Computed values

MACE-MPA-0 (machine-learned potential) gives In6Ga3BP4As6 (C2, no. 5) a longitudinal speed of sound in a polycrystal of 4.439 km/s, a transverse speed of sound in a polycrystal of 2.319 km/s and an elastic Debye temperature of 264.6 K. rev-vdW-DF2 predicts that a (010) film of SrYAuSe3 (about 8 Å thick (on the ordered crystal's own axes)) has an ionization potential of 5.7 eV. r2SCAN meta-GGA predicts that a Ta-on-Sb substitution (TaSb) in enargite-type Cu3SbS4 (1/4 substitution) has a density of states within about 0.4 eV of the Fermi level of 0.175 states/eV per atom. DFT (PBEsol) predicts that the InAlSe2(010) surface (P-1, no. 2) (15.1 Å thick layer) has a surface energy of 0.2 J/m². r2SCAN meta-GGA predicts that Ca2CdO3 (P-3m1, no. 164) has a volume of 14 Å³ per atom. PET-OMat-S (machine-learned potential) predicts that RbNaHg2Br6 (R-3) has a volume of 39 Å³ per atom. r2SCAN meta-GGA predicts that CdMgZn3O5 (P1, no. 1) has a density of 5.426 g/cm³, a mean distance to the nearest neighbour of 1.991 Å, a lattice constant a of 4.682 Å, a lattice constant b of 5.690 Å, a lattice constant c of 5.705 Å and a mean distance from Zn to its 4 nearest neighbours of 1.982 Å. rVV10 gives a freestanding sheet of GeSSe (Pmm2, no. 25) (number of layers: 1) (remark: doubtful) an ionization potential of 4.6 eV.